Calculated properties

1. La3Al (Pm-3m): r2SCAN+rVV10 mean atomic volume 30 Å^3/atom
2. CuKrAt (#129): r2SCAN+D4 mean atomic volume 36 Å^3/atom